Calculated properties

| Crystal | Case | Functional | Remark | Result |
|---|---|---|---|---|
| a-InGaZnO₄ (6.9 OH/nm²) | surface Ga atom (bonded to 3 O, and to O of the adsorbate; 1.0 Å below the adsorbate-free surface's top heavy atom) beside adsorbed atomic O, 0.86 nm⁻² coverage | r²SCAN on r²SCAN+rVV10 geometries | one small patch, and a learned potential made the glass; the surface is metastable, as it has a lower form; a bond of the surface opens | Bader charge of Ga (ground state) 1.88 e; Bader charge of Ga (with the core hole, counting its charge) 2.27 e |
| α-gallium nitride | vacant N site next to a Sn-on-Ga substitution, charge 0, atom: Ga with 3 N at 1.95 to 2.07 Å, 1.8 Å from the defect | r2SCAN | the vacancy's electrons may be shared out unevenly | Bader charge of Ga (ground state) 1.08 e; change in the Bader charge of Ga (from the perfect crystal) -0.53 e |
| β-Ga₂O₃ (010) surface without adsorbates | surface Ga atom (bonded to 3 O, and to Cl of the adsorbate; 0.1 Å above the adsorbate-free surface's top heavy atom; one of 2 alike) beside the adsorbed product of the step HfCl4 → HfCl3* + Cl*, 0.73 nm⁻² coverage | r²SCAN on r²SCAN+rVV10 geometries | the surface is metastable, as it has a lower form; the product may have lower forms | Bader charge of Ga (ground state) 1.80 e; Bader charge of Ga (with the core hole, counting its charge) 2.16 e; range of the initial-state Ga 2p3/2 shifts over the like atoms (highest less lowest) 0.15 eV |
| cubic gallium arsenide | H in an interstitial position next to an As-on-Ga antisite, charge -1, atom: Ga with 4 As at 2.41 to 2.48 Å, 4.5 Å from the defect | r2SCAN | - | Bader charge of Ga (ground state) 0.66 e; change in the Bader charge of Ga (from the perfect crystal) -0.01 e |